Zr3NbC2N2(11-20) slab (P-6m2), film 7.9 angstroms in thickness by HISS -> calculated band-gap energy 0.00 eV
CdHg2S3 (C2) by rVV10 -> calculated maximum gap around the Fermi energy 1.065 eV, calculated energy gap between occupied and unoccupied states 1.065 eV
MgIrGe (P4/nmm), Cu_Ir center, site fraction 1/8 by PBEsol -> substitution energy E_sub 1.14 eV
Cs2InCrCl6 (Fm-3m) by optPBE-vdW (remark: not the ground state; doubtful: it includes the strain energy of another functional's geometry) -> ΔEf -1.71 eV/atom
Ba2CaAl2P4 (C2/m) by PBEsol+D3 (remark: doubtful: it includes the strain energy of another functional's geometry) -> ΔEf -1.08 eV/atom
Mg3RhCu2 (P4/mmm) by rev-vdW-DF2 -> density of electronic states g(E) within roughly 0.2 eV on either side of the Fermi level 0.333 states/eV per atom
TiMo2Si2C5 (P3m1), neutral C vacancy (site 2 of 5), 40-atom cell by OFR2 -> density of electronic states g(E) within roughly 0.4 eV on either side of the Fermi level 0.481 states/eV per atom
Y3Ge2(1 0 1) slab (P4/mbm), film 3.7 angstroms in thickness by PET-OMat-S (machine-learned potential) -> γ_surf 1.27 J m-2
MgAg2SnSe4 (I-42m) by HSE06 (remark: doubtful) -> calculated maximum gap around the Fermi energy 1.112 eV
SrSb2(1 1 0) slab (P21/m), film 9.5 angstroms in thickness by PBEsol -> density of electronic states g(E) within roughly 0.2 eV on either side of the Fermi level 0.498 states/eV per atom
Ba3SrSi8 (P-3m1) by WC (remark: doubtful: it includes the strain energy of another functional's geometry) -> ΔH_mix relative to BaSi2 (P-3m1) and SrSi2 (P-3m1) 2.944 meV/atom
ErTiGe, thin (001)-oriented layer, roughly 8 Å in thickness, outermost Er sites occupied by Y by PBEsol -> density of electronic states g(E) within roughly 0.2 eV on either side of the Fermi level 0.824 states/eV per atom